According to HSE12s, Mo4WAl (C2/m) has a density of states within about 0.4 eV of the Fermi level of 0.423 states/eV per atom.

At the CAM-B3LYP level, Mg substituting for Sc (site 2 of 2) in ScAl2N3 (Cm) (1 in 6) shows a calculated widest gap near the Fermi level of 4.368 eV, a calculated gap between filled and empty levels of 3.211 eV, a net spin moment of the cell of 1 μB and a largest spin moment on one atom of 0.316 μB.

According to HSE06, VCrIrSi (F-43m) has a density of states within about 0.4 eV of the Fermi level of 0.097 states/eV per atom.

At the AM05 level, a Si-for-vanadium substitution (Si_V) (12-fold site) in V5Se4 (I4/m) (doped with 6.67% silicon) shows a density of states within about 0.4 eV of the Fermi level of 0.707 states/eV per atom.

According to vdW-DF3-opt2, a (11-20) film of Sc4InAl (about 7 Å thick, with Ga for the outermost Al) has a work function of 3.99 eV.

At the r2SCAN+rVV10 level, the (001) facet of RhPt2 (I4_1/amd) (slab thickness = 17.4 Å) (remark: doubtful: it includes the strain energy of another functional's geometry) shows a surface energy of 2.76 J/m².

According to PBEsol, Rb2InBiI6 (R3) has a density of 4.488 g/cm³, a mean distance to the nearest neighbour of 3.214 Å, a lattice constant a of 8.645 Å, a lattice constant c of 21.55 Å and a mean distance from Rb to its 6 nearest neighbours of 3.742 Å.

According to HSEsol, the (110) surface of CaGaI3 (C2/m) (6.5 Å film) has an electron affinity of 2.66 eV.

At the HSE06 level, Be2Sn2PAs3 (C2) shows a formation energy of -0.27 eV per atom.

According to r2SCAN, an Au-for-Rh substitution (AuRh) (13-fold site) in YSc2Rh3 (P4/mmm) (on 1 of 12 sublattice sites) has a substitution energy of 0.43 eV.

According to r2SCAN+rVV10, a 2D slab of ordered WSe0.5Te1.5 (Pm) (2-layer-thick film) has a density of states within about 0.2 eV of the Fermi level of 0.163 states/eV per atom.

At the PET-OMat-S (machine-learned potential) level, a neutral vacant Cu site (VCu) in a sheet of Cu2MoCl6 (relative to the pure elements, supercell of 36 atoms) shows a formation energy of 0.22 eV.